Computed values

PBEsol predicts that CaPb3 (#221) has a logarithmically averaged phonon energy ħω_log of 7.6 meV, a λL (clean limit) of 51 nm, a clean-limit coherence length of 6781 nm and a twice the first moment of the Eliashberg function α²F(ω) of 33 meV². r2SCAN+rVV10 predicts that Au2BrCl (#51) has a volume per atom of 26 A^3/atom. r2SCAN+rVV10 gives Ba2NiIrI (P-6m2) a net spin moment of 0.0 Bohr magnetons per atom. r2SCAN gives LaNiSb3 (#107) a ΔHf of -0.5 eV per atom.